Calculated properties

When an O atom (of a hydroxyl; neighbours Zn at 2.04 Å (which has 5 O), Ga at 2.17 Å (6 O), In at 2.32 Å (6 O); H at 0.986 Å; 0.99 Å from the defect) at interstitial H (charge +1; as a hydroxyl; nearest metals Zn at 2.2 Å, In at 2.6 Å, Ga at 2.7 Å, In at 2.8 Å and Ga at 2.9 Å) in amorphous InGaZnO₄ is calculated with r2SCAN ΔSCF (remark: a learned potential made the glass; without the cell's charged background, about 0.2 eV higher per unit of positive charge), the XPS chemical shift ΔE_b of the O 1s level relative to its mean in the defect-free film is 1.20 eV.